Computed values

1. cubic Sc2O3 (Ia-3), Se-for-O substitution: HSE06 (remark: this charge state isn't settled) shortest Se–O bond length, q = +6 1.70 angstrom, Se off-site displacement, q = +6 2.17 angstrom, shortest Se–O bond length, q = +4 1.75 angstrom, Se off-site displacement, q = +4 1.78 angstrom, shortest Se–O bond length, q = +2 1.82 angstrom, Se off-site displacement, q = +2 0.78 angstrom
2. OH-covered a-Ta2O5 with 4.7 OH nm⁻², reaction O-Ta(NMe2)4* + H2O → O-Ta(NMe2)3(OH)* + HNMe2 (co-reactant's ligand exchange; following O-H* + Ta(NMe2)5 → O-Ta(NMe2)4* + HNMe2; the grafted Ta is bonded to one O and one OH of the surface), cell cross-section 1.27 nm² parallel to the surface: r²SCAN+rVV10 (remark: this method missed its lab check on barriers; a barrierless path may exist; one patch of a glass that a learned potential made) forward reaction barrier from the adsorbed state 0.02 eV, relative energy of the transition state (zero = separated reactants) -0.18 eV, reverse barrier height with respect to the products in their adsorbed state 0.72 eV
3. a-GeSe, reaction Ge-Ge + H2 → Ge-H + H-Ge of one molecule with one Ge-Ge bond, lowest value found among bonds of this type: PBE0-D3(BJ) on r²SCAN+rVV10 geometries (remark: barely checked against measurements; a learned potential made the glass; probably about 0.2 eV too low, to judge by coupled cluster on molecules) reaction barrier measured from the free molecule and the empty glass 0.55 eV
4. V_Ga near the interface of HfO2 with the (0001) face of GaN, depth 6.1 Å in GaN, interface 1 = Ga-polar (0001) GaN meeting HfO2, 4 N nearest neighbours: r2SCAN (remark: one site in one model; the defect moves or rebonds away from this site; the same calculation in HSE06 missed its lab check) trap energy E_T − E_V for the +3/0 transition, with respect to the GaN valence band 0.26 eV
5. defect complex of an oxygen vacancy and an added nitrogen atom near the a-HfO2/a-SiO2 heterointerface, distance from interface 1 into the amorphous HfO2: 1.2 Å: HISS (remark: one site in one model; a nearby site is lower; a lower state of another sort isn't counted; a lower structure may be missing; not checked against measurements) ΔE_pass relative to N2 molecules, E_F at mid-gap of a-HfO2 (negative = exothermic) 0.60 eV, ΔE_pass for NH3 → passivated defect + 3/2 H2, E_F at midgap of a-HfO2 (negative = exothermic) 1.83 eV
6. amorphous La2O3, reaction La-O + H2O → La-OH + H-O of one molecule with one La-O bond, at one 2.34 Å bond picked as typical, with the attacked La bonded to 7 O, and the leaving O to 4 La at angles of 96°, 102° and 102° to the bond: PBE0-D3(BJ) on r²SCAN+rVV10 geometries (remark: the same calculation in r2SCAN+rVV10 missed its lab check on reaction energies; a learned potential made the glass; other bonds change too; the search is unsure in glasses with a metal; the attacked bond doesn't fully break; the search may have missed a lower form) product-state energy with the free molecule plus empty glass as the zero of energy (negative = more stable) -0.45 eV
7. zinc-blende GaAs (F-43m), interstitial Si diffusion, path: the lowest for long-range travel, charge 0: r2SCAN barrier height for migration 0.75 eV
8. a-InGaZnO4 model prepared by cooling at 3 K/ps, O atom (bonded to 2 In and 1 Zn; 3.92 Å from the defect) at an O vacancy with one H 3.6 Å away (charge -1; as H on metal; the missing O was bonded to 2 In and 1 Zn; the metals nearest to the vacant site are Zn at 1.4 Å, Ga at 1.5 Å, In at 2.4 Å, Zn at 2.9 Å and Zn at 3.5 Å): r2SCAN (remark: not checked against measurements; a learned potential made the glass; metals trap two of the electrons, and in HSE06 such forms are almost never as stable as charge +1; without the cell's charged background, about 0.2 eV higher per unit of positive charge; with the core hole its sign may differ) O 1s binding energy shift in the initial-state approximation, relative to the O mean in the pristine film -0.65 eV, initial-state O 1s core-level shift (CLS) from the same atom's binding energy in the pristine structure -0.01 eV
9. gas-phase reaction TiMe(OMe)3 → Ti(OMe)3 + Me: ωB97M-V//PBE0-D3(BJ) Gibbs free energy of reaction at 700 K and 1 bar 111 kJ/mol
10. monoclinic HfO2 (P21/c), S on O's site next to Ta on Hf's site, charge 0, spin 1/2, on the O site with 3 Hf at a mean 2.08 Å, about C1 symmetry, nucleus: Hf with 7 O at 2.04 to 2.23 Å, 3.49 Å from the atom with the most spin: HSE06 (remark: hardly checked against measurements for such a metal; the isotropic part lacks core polarization) isotropic component of the ¹⁷⁷Hf hyperfine tensor 13.5 MHz, ¹⁷⁷Hf anisotropic hyperfine parameter b (A∥ = a + 2b) -0.45 MHz
11. W (Pm-3n), A15 structure, in shear on (001) along [110], other stresses relaxed: r2SCAN (remark: the structure may change to another form before the highest stress; past the first instability in r2SCAN) lowest phonon frequency at 38.5% shear strain (small-supercell wavevectors, translational modes excluded, negative if imaginary) -1.59 THz
12. clean Si(100)-p(2×2) with buckled dimers, C atom (in C5H5; bonded to H and 2 C; C-C 1.42 Å) of the adsorbed product of the step MgCp2 → Mg(C5H5)* + C5H5*, θ = 0.85 nm⁻²: r²SCAN ΔSCF on r²SCAN+rVV10 geometries (remark: not checked against measurements; the product may have lower forms; less sure, as electrons probably drifted into a level that the hole pulls down) C 1s binding energy shift relative to C bonded to H, 2 C and Mg in gas-phase MgCp2 -0.61 eV, carbon 1s shift, final-state (screening) part, relative to C bonded to H, 2 C and Mg in gaseous magnesocene -3.13 eV